| formula | space group | theory | result | experiment |
|---|---|---|---|---|
| monoclinic LuOF | - | r2SCAN | optical permittivity ε_opt 3.14; lowest zone-centre optical mode frequency 72 1/cm; highest zone-centre vibrational frequency including the LO shift 651 1/cm | - |
| orthorhombic perovskite BaZrS3 | - | r2SCAN | optical permittivity ε_opt 8.23; lowest zone-centre optical mode frequency 51 1/cm; highest zone-centre vibrational frequency including the LO shift 422 1/cm | - |
| Ag1 Ir1 O2 | R-3m | r2SCAN | optical permittivity ε_opt 10.61 | - |
| BiSbSe2S | R3m | r2SCAN | optical permittivity ε_opt 16.74 | - |
| C1 Ca1 F1 O3 Rb1 | P-6m2 | r2SCAN | optical permittivity ε_opt 2.39; lowest zone-centre optical mode frequency 68 1/cm; highest zone-centre vibrational frequency including the LO shift 1557 1/cm; mean infrared-active phonon frequency 179 1/cm | - |
| As2 Sr2 Zn1 | Pmmn | r2SCAN | optical permittivity ε_opt 9.12 | - |
| RbGaAl2Te5 | Cm | r2SCAN | optical permittivity ε_opt 6.51 | - |
| Ba1 O1 S1 Zn1 | Cmcm | r2SCAN | optical permittivity ε_opt 4.79 | - |
| N6 Sr1 | Fddd | r2SCAN | optical permittivity ε_opt 2.84; lowest zone-centre optical mode frequency 56 1/cm; highest zone-centre vibrational frequency including the LO shift 2247 1/cm | - |
| B2 Mg2 O5 | P-1 | r2SCAN | optical permittivity ε_opt 2.69 | - |
| LiTl2GaF6 | Fm-3m | r2SCAN | optical permittivity ε_opt 3.04; lowest zone-centre optical mode frequency 62 1/cm; highest zone-centre vibrational frequency including the LO shift 496 1/cm | - |
| K2 Pd1 S2 | Immm | r2SCAN | optical permittivity ε_opt 5.21 | - |
| ZrO2 | P42/nmc | r2SCAN | optical permittivity ε_opt 5.07; lowest zone-centre optical mode frequency 102 1/cm; highest zone-centre vibrational frequency including the LO shift 745 1/cm | electronic permittivity = 4.9 (tetragonal, orientation average) |
| chalcopyrite AgAlS2 | I-42d | r2SCAN | optical permittivity ε_opt 5.26; lowest zone-centre optical mode frequency 37 1/cm; highest zone-centre vibrational frequency including the LO shift 492 1/cm; mean infrared-active phonon frequency 230 1/cm | - |
| Li1 Nb1 O6 W1 | R3 | r2SCAN | optical permittivity ε_opt 5.13; minimum optical vibrational frequency 127 1/cm; highest zone-centre vibrational frequency including the LO shift 985 1/cm; Reststrahlen band width (Re ε < 0) within 770–1250 cm⁻¹ 116 1/cm | - |
| C4 O5 Zr1 | P4/m | r2SCAN | optical permittivity ε_opt 3.53 | - |